First-principles data

Formula & Method & Result \\
\hline
S_Si in the film at the a-Ti0.50(Si,Ge)0.50/Si0.5Ge0.5 interface (sample 22, site 2, neighbors: 5 Ti, 2 Ge, 1 Si) & r2SCAN (VASP, relaxed) & segregation energy from the bulk -3.01 eV; shift of the electron barrier 0.0667 eV; volume added by the dopant -1.19 Å³ \\
Σ13(134) grain boundary in copper with sulfur segregated to interstitial site 1 & LDA (VASP, on a learned potential's structure) & segregation energy per defect -0.689 eV; boundary energy 0.698 J/m² \\
substitutional Sb on Ge site 3 of plane 4, with 1 Ge and 3 Si nearest neighbors, in sample 6 of an amorphous Ti0.50(Si,Ge)0.50 contact to Si0.5Ge0.5 & r2SCAN (VASP, relaxed, spin orbit: False) & segregation energy from the bulk -0.492 eV; shift of the electron barrier -0.608 eV; volume added by the dopant 7.87 Å³ \\
a Σ27(552) grain boundary in Mo with its tight atom taken out & PET-MAD (a learned potential) & segregation energy per defect -2.37 eV; boundary energy 2.10 J/m²; excess volume 0.231 Å \\
oxygen on a monolayer of Be on Cu on Ni(111) at -3% strain & PET-MAD (a learned potential) & O adsorption energy at 1/4 ML -5.25 eV; O adsorption energy from 1/4 to 1/2 ML -5.75 eV; O adsorption energy from 1/2 to 1 ML -5.04 eV; upright O vibration at 1/4 ML 436 cm⁻¹ \\
As for Si in plane 1 (site 1, with 2 Ge and 2 Si as neighbours) at a contact of amorphous Ti0.50(Si,Ge)0.50 on Si0.5Ge0.5, sample 12 & HSE06 with spin–orbit coupling & segregation energy from the bulk -1.23 eV; shift of the electron barrier -0.344 eV \\
oxygen adsorbed on a Re bilayer on Ta(110) at a strain of -4.9% & PET-MAD (a learned potential) & O adsorption energy at 1/4 ML -4.69 eV; O adsorption energy from 1/4 to 1/2 ML -4.48 eV; O adsorption energy from 1/2 to 1 ML -3.80 eV; upright O vibration at 1/4 ML 524 cm⁻¹ \\
oxygen adsorbed on a single atomic layer of copper on ruthenium (0001) & BEEF-vdW (Quantum ESPRESSO) & O adsorption energy at 1/4 ML -1.70 eV; O adsorption energy from 1/4 to 1/2 ML -0.629 eV; change in work function at 1/4 ML 1.06 eV \\
Rh Σ5(210) GB with O inserted into cavity 1 & PET-MAD (a learned potential) & segregation energy per defect -1.16 eV; boundary energy 0.221 J/m²; excess volume 0.941 Å \\
a Σ5(210) grain boundary in Cu & PET-MAD (a learned potential) & boundary energy 0.972 J/m²; excess volume 0.338 Å \\
O* on the Ni(111)-supported Be monolayer with +3% applied strain & PET-MAD (a learned potential) & O adsorption energy at 1/4 ML -5.87 eV; O adsorption energy from 1/4 to 1/2 ML -5.98 eV; O adsorption energy from 1/2 to 1 ML -5.94 eV; upright O vibration at 1/4 ML 483 cm⁻¹ \\
a Σ7(123) grain boundary in Mo with S in hole 1 and S for its tight atom & r2SCAN (our DFT code, relaxing) & segregation energy per defect -2.31 eV; excess volume 1.33 Å; specific resistance 1.319 fΩ m² \\
a Σ13(510) grain boundary in W, second form, with S in hole 2 & DFT (r2SCAN) & segregation energy per defect -4.30 eV; excess volume 0.546 Å; specific resistance 1.160 fΩ m² \\
σ-bond insertion of GaH into H3Ge–Cl & ωB97M-V (Psi4) & binding energy of the complex 20.88 kJ/mol; insertion barrier 42.31 kJ/mol; reaction energy -143.48 kJ/mol \\
Mo Σ5(310) GB with C inserted into cavity 2 & PET-MAD (a learned potential) & segregation energy per defect -2.15 eV; boundary energy -0.555 J/m²; excess volume 0.369 Å \\
phosphorus impurity occupying silicon site 1 in plane 3, surrounded by 4 Si, at an amorphous Co0.50Si0.50 contact on silicon (sample 3) & a tunnelling model on HSE06 (our DFT code, unrelaxed) & log10 of the contact resistivity in Ω cm² -9.47 \\
As for Si in plane 3 (site 4, with 4 Si as neighbours) at a contact of amorphous Ti0.50Si0.50 on Si, sample 26 & a tunnelling model on HSE06 with spin–orbit coupling & log10 of the contact resistivity in Ω cm² -9.42 \\
Si/amorphous Pt0.50Si0.50 interface (sample 3) with S in place of Si at site 1 of layer 1 (neighboring atoms: 2 Pt and 2 Si) & PET-MAD (a learned potential, unrelaxed) & segregation energy from the bulk -1.37 eV \\
Mg hopping along Si¹⁺-O-Si⁴⁺ at a Si(110)/SiO2 interface, model C (across 10: Si-O-Si 135°) & PET-MAD (a learned potential) & formation energy relative to the atom in crystalline Si -1.60 eV; migration barrier 2.36 eV \\
Sb for Si in plane 4 (site 1, with 4 Si as neighbours) at a contact of amorphous Ni0.50Si0.50 on Si, sample 1 & r2SCAN (VASP, relaxed) & segregation energy from the bulk -0.37 eV; shift of the electron barrier -0.722 eV; volume added by the dopant 7.24 Å³ \\
O-segregated Σ11(113) GB of Cu (4× cell, interstitial position 1) & DFT (r2SCAN) & segregation energy per defect -0.719 eV; boundary energy 0.0845 J/m²; excess volume 0.271 Å; specific resistance 0.3011 fΩ m² \\
Si hopping along C(for Si³⁺)-O-Si⁴⁺ at a Si(001)/SiO2 interface, model B (across 1: Si-O-Si 123°) at -2.0% strain & HSE06 (CP2K, on relaxed structures, test path: True) & energy change in the hop 1.90 eV; migration barrier 2.97 eV \\
Si/amorphous Ti0.50Si0.50 interface (sample 2) with In in place of Si at site 4 of layer 3 (neighboring atoms: 1 Ti and 4 Si) & r2SCAN (VASP, relaxed) & segregation energy from the bulk -1.06 eV; shift of the electron barrier 0.267 eV; volume added by the dopant 6.78 Å³ \\
gallium impurity occupying silicon site 2 in plane 3, surrounded by 4 Si, at an amorphous Ti0.50Si0.50 contact on silicon (sample 11) & r2SCAN (our DFT code, unrelaxed) & segregation energy from the bulk -0.819 eV; shift of the electron barrier 0.299 eV \\
Ge hop at a rough Si(001)–SiO2 boundary (path Si²⁺-O-Si⁴⁺, across 15, θ(Si-O-Si) = 142°) & PET-MAD (a learned potential) & energy change in the hop 0.689 eV; migration barrier 1.79 eV \\
Se substituting for Si in atomic plane 5 of the interface between amorphous Ti0.33(Si,Ge)0.67 and Si0.5Ge0.5 (site 1, coordinated by 1 Ge and 3 Si, sample 4) & r2SCAN (VASP, relaxed, k points: 6) & segregation energy from the bulk -0.254 eV; shift of the electron barrier -0.562 eV; volume added by the dopant 5.01 Å³ \\
(11-22) GB in Ru with S inserted in interstice 1 & LDA (VASP, on a learned potential's structure) & segregation energy per defect -0.854 eV; boundary energy 0.3 J/m² \\
P migration along O-Si⁴⁺-O at the Si(111)/SiO2 interface under -3.1% strain (model A, around site 20, Si-O-Si angles 140° and 120°) & hybrid DFT (HSE06) & energy change in the hop -0.115 eV; migration barrier 2.55 eV \\
O2 on Re_ML/Ru(0001) (ε = -2.95%, θ_O = 3/4 ML) & BEEF-vdW (Quantum ESPRESSO) & O2 dissociation barrier 0.52 eV; O2 dissociative adsorption energy -4.99 eV \\
Sb for Si in plane 2 (site 4, with 1 Ti and 4 Si as neighbours) at a contact of amorphous Ti0.50Si0.50 on Si, sample 15 & r2SCAN (VASP, relaxed) & segregation energy from the bulk -0.646 eV; shift of the electron barrier -0.231 eV; volume added by the dopant 9.77 Å³ \\
insertion BCl + H3Si–SiH2Cl → H3Si–BCl–SiH2Cl & ωB97M-V (Psi4, def2-TZVPD) & insertion barrier 20.64 kJ/mol; reaction energy -223.09 kJ/mol; singlet-triplet gap of the attacker 252.15 kJ/mol \\
the insertion of SiH(OH) into H3Si-F & CCSD(T) at the basis limit & binding energy of the complex 10.30 kJ/mol; insertion barrier 31.40 kJ/mol; reaction energy -192.25 kJ/mol \\